DFT results

With r2SCAN+SOC, we obtain for calcium metatantalate (space group Fm-3m) a conduction spin splitting coefficient α of 0.00 eV Å.